{"compound": "GaAs", "method": "DFT-PBEsol", "estimated Vickers hardness (empirical correlation) [GPa]": 6.528, "speed of sound (longitudinal, polycrystalline) [km s⁻¹]": 4.894, "speed of sound (shear waves, polycrystal) [km s⁻¹]": 2.856, "Debye temperature (elastic) [K]": 333.3, "measured": "Knoop hardness = 750 kgf/mm² (50 g load), longitudinal speed of sound = 5.24 km/s, transverse speed of sound = 3.35 km/s (300 K), Debye temperature = 344 K (cubic)"}
{"compound": "GaAlAsP", "space_group": "Pm", "system": "3 + 3 superlattice", "method": "DFT-PBEsol", "atomic volume [Å³ per atom]": 21}
{"compound": "CoFe6Mn", "space_group": "Amm2, orthorhombic", "method": "DFT-PBEsol", "net spin moment [μ_B/atom]": 2.0}
{"compound": "HfZrTi2Ge4", "space_group": "Pmm2", "system": "1 + 1 superlattice", "method": "MS2", "density of states within about 0.4 eV of the Fermi energy [states/eV per atom]": 0.485}